Calculated properties

Formula & Case & Theory & Remark & Zinc-67 quadrupolar coupling magnitude C_Q averaged across 13 sites where the atom is zinc [MHz] & Lower end of the range of ⁶⁷Zn C_Q magnitudes across 13 sites occupied by zinc [MHz] & Unsigned ⁶⁷Zn QCC (C_Q), max. over 13 Zn sites [MHz] & 1σ scatter of absolute ⁶⁷Zn C_Q values over 13 sites occupied by Zn [MHz] & ⁶⁷Zn quadrupole coupling constant magnitude C_Q averaged over the 9 sites where the ⁶⁷Zn bonds to 4 O [MHz] & ⁶⁷Zn quadrupole coupling constant magnitude C_Q averaged over the 4 sites where the ⁶⁷Zn bonds to 5 O [MHz] \\
\hline
amorphous In-Ga-Zn-O (In:Ga:Zn = 2:1:3) & metal atom (of those within 4 Å) whose 1s level changes most at interstitial H (charge +1) & r²SCAN & such values missed their lab check; a learned potential made the glass; most sites include a lasting rearrangement of the glass & 22.3 & 10.9 & 33.3 & 7.1 & 22.5 & 21.8 \\